DFT results

| Compound | Symmetry | Case | Functional | Remark | E<sub>surf</sub> [J m⁻²] |
|---|---|---|---|---|---|
| CaAlAsO | P63mc | (11-20) surface, 7.8 Å film | r²SCAN | - | 0.89 |
| MnB | Cmcm | (001) surface, 8.8 Å film | PBEsol+SOC | doubtful: it includes the strain energy of another functional's geometry | 3.48 |